DFT results

gamma'-molybdenum monocarbide, In substituting for Mo (In_Mo) (site 1 of 2), substitution level 1/16 by optB88-vdW => density of states within about 0.4 eV of the Fermi level 0.451 states/eV per atom
Rb2Se5 (C2/m), neutral Rb monovacancy (V_Rb), calculated in a cell of 28 atoms by DFT (r2SCAN) => mean outward shift of the defect site's first shell of neighbours 0.015 Å, largest shift of a host atom 0.257 Å